Computed values

formula & symmetry & system & functional & remark & lattice thermal conductivity at 300 K (with only the defect's force-constant change) [W/(m K)] \\
\hline
4H-silicon carbide & P6_3mc & nickel-for-silicon substitution (Ni_Si), 4H polytype, hexagonal (h) Si site, charge -2, 2 unpaired electrons, no free-carrier scattering, 1e20 defects/cm³, averaged over directions & HSE06 (partly with r2SCAN force constants) + T-matrix and Boltzmann transport & the same calculation in r2SCAN missed its lab check on dopants that give free carriers; the defect's scattering is probably a little low; leaves out scattering by the defect's spin or reorientation; from a small supercell, whose images affect the defect strongly & 216 \\